Calculated properties

[HSE06+BSE] B1 Bi1 Ca1 O4 (C2/m): 589 nm refractive index with excitonic contributions included = 2.189
[r2SCAN meta-GGA] Al2B2SbAs3 (Cm) (remark: without LO-TO splitting): ω_max(Γ) = 594 cm⁻¹
[HSE06 hybrid DFT] Al3 In1 P1 Sb3 (R3m), -2% uniaxial strain along [11-20]: calculated minimum direct band gap = 0.935 eV, strain energy = 3.229 meV atom⁻¹, σ_uniaxial (tensile > 0) = -1.837 GPa
[SCAN+rVV10] cesium gallium selenide CsGaSe2 (C2/c): calculated energy band gap = 2.84 eV
[r2SCAN meta-GGA] InAuSn intermetallic (I4/mmm): mass per unit volume = 10.23 g/cm^3, average nearest-neighbor distance = 2.845 Å, a-axis length = 4.159 Å, length of lattice vector c = 16.16 Å, mean distance d_avg of the 12 nearest atoms from the In site = 3.224 Å
[PET-OMat-S (machine-learned potential)] tin germanide SnGe4 (Imma): Debye temperature from elastic constants = 279.4 K
[GW (G0W0 from PBE)] zinc-blende aluminium nitride: calculated energy band gap = 4.65 eV [measured: band gap = 5.34 eV (zincblende)]
[HSEsol] Cd1 Mn1 O2 Se2 Sr2 (Cm): direction-averaged hole mass mh (harmonic mean) = 0.786 m₀, largest atomic spin magnetic moment = 3.985 μB
[HISS] francium silver fluoride FrAgF5 (C2/m): calculated energy band gap = 0.00 eV
[r2SCAN meta-GGA] vacancy-ordered double perovskite rubidium hexachlorostannate(IV), -2% uniaxial strain along [001]: strain energy = 0.539 meV atom⁻¹, σ_uniaxial (tensile > 0) = -0.294 GPa
[MACE-MPA-0 (machine-learned potential)] Ag2Cu3 intermetallic (C2/m): volume per atom = 14.5 Å3/atom
[PET-MAD-S 1.6 (machine-learned potential)] rubidium cadmium tin bromide Rb2CdSnBr6 (R3): enthalpy of formation = -1.49 eV atom⁻¹
[r2SCAN meta-GGA] Fr2AgBiCl6 (Fm-3m): static dielectric constant = 10.3
[r2SCAN meta-GGA] cadmium mercury zinc selenide Cd2Hg2ZnSe5 (Cm): average electron effective mass = 0.04 m₀
[HSE06 hybrid DFT] tin zirconium chloride SnZrCl6 (R-3), -0.8% uniaxial strain along [0001]: lowest optical-branch frequency at the BZ center (negative for an imaginary mode) = 33.66 cm⁻¹
[HSE06 hybrid DFT] ZnSbP (P3m1): N(E) within ~0.2 eV of EF = 0.316 states/eV per atom, avg. Fermi velocity vF = 8.829 10⁵ m/s
[r2SCAN meta-GGA] NbPd2 intermetallic (Immm): maximum distance from Nb to its first-shell neighbors = 2.827 Å
[PBE0+SOC] magnesium indium tin arsenide MgIn2SnAs4 (I-42m), at 2 GPa (remark: without LO-TO splitting): ω_max(Γ) = 306 cm⁻¹
[HSE06 hybrid DFT] indium carbide In4C3 (R-3m): enthalpy of formation = 0.97 eV atom⁻¹
[r2SCAN meta-GGA] MgAgZn2 (I4/mmm): mass per unit volume = 6.813 g/cm^3, average nearest-neighbor distance = 2.822 Å, a-axis length = 4.025 Å, length of lattice vector c = 7.912 Å, mean distance d_avg of the 12 nearest atoms from the Ag site = 2.830 Å
[r2SCAN meta-GGA] F5 Li1 O1 Rb2 Zr1 (I4mm): static dielectric constant = 8.4
[SevenNet-l3i5 (machine-learned potential)] scandium nickel carbide ScNiC2 (Amm2): Voigt–Reuss–Hill shear modulus = 64.54 GPa, E_VRH = 171.2 GPa, polycrystalline Poisson's ratio ν (Hill average) = 0.326, polycrystalline longitudinal sound velocity = 7.112 km s⁻¹, transverse sound velocity vt of the polycrystalline aggregate = 3.611 km s⁻¹, Debye temperature from elastic constants = 546.6 K
[GGA-PBEsol] Y2ZrZn intermetallic (P4mm) (remark: doubtful): room-temperature resistivity = 114.5 μΩ-cm
[HSE06 hybrid DFT] C1 N1 Nb4 V2 (P-3m1): enthalpy of formation = -0.47 eV atom⁻¹
[r2SCAN meta-GGA] Mg4 S1 Se1 Te3 Zn1 (Cm): volume per atom = 28.8 Å3/atom
[r2SCAN+D3(BJ)] Cu2 Mg1 S4 Si1 (I-42m), +1.5% biaxial strain in the (001) plane: strain energy = 2.493 meV atom⁻¹, mean biaxial stress (tension positive) = 1.445 GPa
[DD-r2SCANH] gold aluminum sulfide AuAlS2 (C2/c): calculated energy band gap = 1.80 eV
[HISS] MgCdSc8Zr2 intermetallic (I4/mmm), +1.6% biaxial strain in the (110) plane, other dimensions held: calculated energy band gap = 0.00 eV
[RS-DDH] Hf1 O8 Si2 Sn1 (Cmm2), on the lattice of SnGeSi2O8: calculated minimum direct band gap = 6.123 eV
[DFT-LDA] CuCdGaS3 (Cm): lowest optical-branch frequency at the BZ center (negative for an imaginary mode) = 56.56 cm⁻¹
[HSE06 hybrid DFT] tungsten nitride W3N (P6_322): enthalpy of formation = 0.02 eV atom⁻¹
[mBEEF] strontium titanium lead oxide Sr2TiPbO6 (Fm-3m): direction-averaged hole mass mh (harmonic mean) = 1.247 m₀